Calculated properties

the reaction CH3OH* → CH2OH* + H* on Rh(111) precovered with 6.0 Cl per nm², 1.01 nm² cell
functional: RPBE//rev-vdW-DF2
remark: any barrier to entering the layer is left out
energy of the transition state relative to the gas-phase reactant: 1.02 eV